Simulation summary

Calculations on a complex of phosphorus replacing silicon and titanium replacing hafnium in hafnium silicate (I41/amd) (charge -1, spin 1, about Cs symmetry, nucleus: Si with 4 O at 1.60 to 1.63 Å, 3.51 Å from the atom with the most spin) with r2SCAN on HSE06 geometries yield a net spin within the atom's Voronoi cell of 0.006 electrons.